At the r²SCAN level, spinel ZnGa2O4 (Fd-3m) shows an effective mass of electrons of 0.27 m0. At the r²SCAN level, Mg2NiH4 (C2/c) shows a bulk elastic modulus of 58 GPa. At the r2SCAN+rVV10 level, TlRb₂TeS (#11) shows a light transmittance τ_v of a 10 nm layer of 79 %, a spectral extent of optical hyperbolicity of 1.46 eV and an average imaginary part of the interband relative permittivity (800–2500 nm) of 0.48. At the r²SCAN level, RhNi₂Mo (#59) shows a ΔE_f of -0.1 eV/atom. According to r2SCAN+U, PdFeO₄ (#109) has a ⟨q_Bader⟩(Fe) of 2.00 e, a ⟨q_Bader⟩(Pd) of 1.60 e and a ⟨q_Bader⟩(O) of -0.90 e. At the r²SCAN level, RhSrGe₃ (#107) shows a plasma energy ħω_p of 4.18 eV, an rms Fermi velocity ⟨v_F²⟩^(1/2) of 6.35 ×10⁵ m/s, a bulk resistivity × electron mean free path of 19.0 ×10⁻¹⁶ Ω m², a smallest intraband plasma frequency of 3.91 eV, a Drude plasma energy (maximum over directions) of 4.67 eV and a ρλ product along the best axis of 14.8 ×10⁻¹⁶ Ω m². At the r²SCAN level, Ni₇CaSr₂B₂ (#166) shows a main component V_zz of the EFG tensor at Sr of -2.64 ×10²¹ V/m², a quadrupole asymmetry parameter for strontium of 0.00, a magnitude of the Sr quadrupole coupling constant of 19.5 MHz, a highest zero-field quadrupole resonance frequency of the Sr nuclei of 3.25 MHz, a main component V_zz of the EFG tensor at Ca of 5.95 ×10²¹ V/m² and a quadrupole asymmetry parameter for calcium of 0.00. According to r2SCAN shifted to the HSE06 gap, NaGaH4 (Cmcm) has a long-wavelength limit of the optical refractive index n_∞ of 1.67, an optical dielectric constant of 2.78, a real part of the complex refractive index at 589 nm of 1.70, a zero-frequency electronic birefringence Δn(0) of 0.038, an optical birefringence at 589 nm of 0.042 and an Abbe's number of 29. At the r²SCAN level, Zn₂PdZr₃ (#99) shows a main component V_zz of the EFG tensor at Pd of -2.45 ×10²¹ V/m², a quadrupole asymmetry parameter for palladium of 0.00, a magnitude of the Pd quadrupole coupling constant of 39.0 MHz and a highest zero-field quadrupole resonance frequency of the Pd nuclei of 11.7 MHz. At the r2SCAN+rVV10 shifted to the HSE06 gap level, Cs2BaNp2S7 (I4/mmm) shows a long-wavelength limit of the optical refractive index n_∞ of 2.71, an optical dielectric constant of 7.34, a real part of the complex refractive index at 589 nm of 2.58, a zero-frequency electronic birefringence Δn(0) of 0.173, an optical birefringence at 589 nm of 0.726 and an optical absorption edge at 1 μm⁻¹ (direct transitions only) of 1.27 eV. According to r²SCAN, U₂LiRbS₅ (#140) has an electron effective mass m_n* (density of states) of 5.2 m0, an effective conduction band density of states (300 K) of 3e+20 cm⁻³, a spacing of the two lowest conduction bands in the spin channel of the CBM of 0.02 eV, a m_h of 7.0 m0, a hole DOS mass m_dh of 4.3 m0 and a hole effective density of states (Nv) at 300 K of 2.2e+20 cm⁻³. At the r2SCAN+rVV10 level, TlLa2CuSe4 (Cmcm) shows a main component V_zz of the EFG tensor at Cu of -1.53 ×10²¹ V/m², a quadrupole asymmetry parameter for copper of 1, a magnitude of the Cu quadrupole coupling constant of 8.16 MHz and a highest zero-field quadrupole resonance frequency of the Cu nuclei of 4.71 MHz. At the r2SCAN+U level, CrRbCs₂OF₅ (#42) shows a hole effective density of states (Nv) at 300 K of 4.6e+20 cm⁻³, a splitting between the top valence band and the next same-spin band of 1.30 eV and a separation of the valence-band edges of the two spin channels of 1.83 eV. At the r²SCAN level, TlHgO₅P (#15) shows a P–O nearest-neighbor distance of 1.54 angstrom, a Hg–O nearest-neighbor distance of 2.06 angstrom and a Tl–O nearest-neighbor distance of 2.09 angstrom. At the r2SCAN+rVV10 level, BiLa₄Se₂S (#74) shows a C_abs/V of a small sphere in water (400–700 nm) of 15 μm²/μm³ and a C_abs/V of a small sphere in water (700–1350 nm) of 20 μm²/μm³. According to r2SCAN+rVV10, C₁₈H₁₇BrO₄ (#2) has a 4p-projected electron count per Br site in the occupied bands of 5.0 and a bromine 4p band centre (filled states only, valence band top at zero) of -2.86 eV. According to r²SCAN, CoMn₂Cr (#123) has a site-projected magnetic moment of Cr of -2.82 μ_B, a site-projected magnetic moment of Mn of 3.26 μ_B and a site-projected magnetic moment of Co of 1.69 μ_B. According to r²SCAN, KCsGeF₆ (#149) has a 5p-projected electron count per Cs site in the occupied bands of 6.0, a cesium 5p band centre (filled states only, valence band top at zero) of -4.08 eV, a 3p-projected electron count per K site in the occupied bands of 6.0, a potassium 3p band centre (filled states only, valence band top at zero) of -9.18 eV, a 4s-projected electron count per Ge site in the occupied bands of 0.5 and a germanium 4s band centre (filled states only, valence band top at zero) of -6.09 eV. According to r²SCAN, CoTmSi₂ (#63) has a DOS at E_F of 0.42 per eV per atom. According to r2SCAN+U, FeSr₂O₃ (#71) has a bulk elastic modulus of 104 GPa. At the r²SCAN level, Pt₄Rh₄Ni (#139) shows a magnetization of 0.46 T and a DOS spin polarization at E_F of 3 %. At the r²SCAN level, Mg2Cu2In (C2/m) shows a ⟨q_Bader⟩(Mg) of 1.54 e, a ⟨q_Bader⟩(Cu) of -1.18 e and a ⟨q_Bader⟩(In) of -0.73 e. According to r²SCAN, orthorhombic CoMnSi (#62) has a ΔE_f of -0.5 eV/atom. At the r2SCAN+rVV10 level, C16H18O2S (P21) shows a 2p-projected electron count per C site in the occupied bands of 2.8, a carbon 2p band centre (filled states only, valence band top at zero) of -4.98 eV, a 1s-projected electron count per H site in the occupied bands of 0.7, a hydrogen 1s band centre (filled states only, valence band top at zero) of -5.52 eV, a 2p-projected electron count per O site in the occupied bands of 4.2 and an oxygen 2p band centre (filled states only, valence band top at zero) of -4.74 eV. According to r²SCAN, HfFeAl4 (Pmma) has an abs(m_spin) on Fe (SOC) of 0.78 μ_B. At the r²SCAN level, Rh₆MgSiAs₃ (#187) shows a 11 component of the elastic stiffness tensor in Voigt notation of 310 GPa, a 12 component of the elastic stiffness tensor in Voigt notation of 146 GPa, a 13 component of the elastic stiffness tensor in Voigt notation of 156 GPa, a 33 component of the elastic stiffness tensor in Voigt notation of 257 GPa and a 44 component of the elastic stiffness tensor in Voigt notation of 58.0 GPa. At the r²SCAN level, TaNb2W2Mo4 (C2/m) shows a DOS at E_F of 0.47 per eV per atom. According to r²SCAN, CuRhSrSi₂ (#119) (remark: metallic, and in good metals electrons carry most of the heat) has a ratio of bulk modulus to shear modulus of 1.80, a compressional wave velocity of 5.28 km/s, a transverse elastic wave velocity v_t of 2.98 km/s, an average acoustic velocity of 3.32 km/s, a Debye temperature T_D of 380 K and a theoretical minimum κ_L of 0.92 W/m-K. According to r2SCAN+U+rVV10, CrCd₂Rb₃Cl₉ (#12) has a conduction-band effective mass along b of 0.64 m0, an effective electron mass at 2° to the ab-plane normal of 0.77 m0 and a m_e* at 2° from a of 1.5 m0. According to r2SCAN+U shifted to the HSE06 gap, Cr₂Fe₃P₆TeO₂₄ (#146) has a computed absorption threshold measured from the band-gap energy of 1.20 eV, an optical absorption edge at 10 μm⁻¹ (direct transitions only) of 3.22 eV, a direct optical absorption coefficient α at λ = 589 nm of 0.00 per μm and a theoretical maximum power conversion efficiency of a 0.5 μm thick solar cell from direct absorption of 2.7 %. According to HSE06, CrCo₂O₅ (#15) has a computed bandgap of 1.5 eV. According to r²SCAN, Pd₂LaAsP (#129) has a main component V_zz of the EFG tensor at La of 0.35 ×10²¹ V/m², a quadrupole asymmetry parameter for lanthanum of 0.00, a magnitude of the La quadrupole coupling constant of 1.77 MHz, a highest zero-field quadrupole resonance frequency of the La nuclei of 0.379 MHz, a main component V_zz of the EFG tensor at As of -11.6 ×10²¹ V/m² and a quadrupole asymmetry parameter for arsenic of 0.00.